First-principles data

HgAu₇TcSb₇F₄₈ in No. 2 was studied in r2SCAN+rVV10, where its bulk modulus equals 22 GPa.
Within r²SCAN, YAl₂ in No. 194 is found to have a bulk modulus of 84 GPa. Experiment gives YAl2 (Fd-3m) a bulk modulus of 80 GPa.
Within r2SCAN+rVV10, RuTe7S4O28 in P1 is found to have a bulk modulus of 38 GPa.
Within r²SCAN, PdAl in P213 is found to have a bulk modulus of 166 GPa.
Sr₂AgAsTe in No. 194 was studied in r2SCAN+rVV10, where its bulk modulus equals 48 GPa.
Within r²SCAN, GdMg₁₁AlSi₁₁O₃₆ in No. 6 is found to have a bulk modulus of 218 GPa.
Within r2SCAN+rVV10, Na3Sn2GeP3 in Cm is found to have a bulk modulus of 37 GPa.
Rb4Zr5O12 in R-3 was studied in r2SCAN+rVV10, where its bulk modulus equals 77 GPa.
Within r2SCAN+rVV10, LiTaTe₂ in No. 194 is found to have a bulk modulus of 58 GPa.
Within r²SCAN, Hf₂Tl₂C in No. 194 is found to have a bulk modulus of 107 GPa.
Within r2SCAN+rVV10, Y7Ge6Se20 in P2/m is found to have a bulk modulus of 27 GPa.
Within r2SCAN+rVV10, TlAlO₂(OH)₂ in No. 7 is found to have a bulk modulus of 98 GPa.
Mo₃OS₅ in No. 8 was studied in r²SCAN, where its bulk modulus equals 43 GPa.
TiWCo₂Ge₂ in No. 122 was studied in r²SCAN, where its bulk modulus equals 198 GPa.
Ti₅Ta₃Al₂B₈C₂ in No. 194 was studied in r²SCAN, where its bulk modulus equals 222 GPa.
Sr3Te2Br2 in R-3m was studied in r2SCAN+rVV10, where its bulk modulus equals 21 GPa.
Ca2SiS4 in P21 was studied in r²SCAN, where its bulk modulus equals 43 GPa.
La₃BiN in No. 221 was studied in r2SCAN+rVV10, where its bulk modulus equals 77 GPa.
Within r²SCAN, Sc₂NiGe₆ in No. 64 is found to have a bulk modulus of 103 GPa.
BaY₄Ga₄ in No. 59 was studied in r2SCAN+rVV10, where its bulk modulus equals 42 GPa.
Hf₃Sn₂B₃ in No. 187 was studied in r²SCAN, where its bulk modulus equals 149 GPa.
Ra4Bi2RhIrO10 in C2 was studied in r²SCAN, where its bulk modulus equals 81 GPa.
Within r²SCAN, Th₂Pt₂In in No. 127 is found to have a bulk modulus of 123 GPa.
Within r²SCAN, Ni₆Ag₃Zn₂In₁₃ in No. 156 is found to have a bulk modulus of 88 GPa.
Within r²SCAN, LuRh₂Cd₂ in No. 139 is found to have a bulk modulus of 112 GPa.
Within r2SCAN+rVV10, Rh2Bi in P63/mmc is found to have a bulk modulus of 182 GPa.
CdSc₂Se₄ in No. 227 was studied in r²SCAN, where its bulk modulus equals 64 GPa.
Within r²SCAN, Ba₂Ta₄Nb₃O₈S₂ in No. 139 is found to have a bulk modulus of 134 GPa.
Sn3Ge3N8 in R-3m was studied in r²SCAN, where its bulk modulus equals 209 GPa.
Within r²SCAN, Ti₇In₂Ga₂B₈ in No. 187 is found to have a bulk modulus of 162 GPa.
Zr₈O₈TeSe₃S₄ in No. 99 was studied in r2SCAN+rVV10, where its bulk modulus equals 75 GPa.
Pt₂Bi₃ in No. 167 was studied in r²SCAN, where its bulk modulus equals 84 GPa.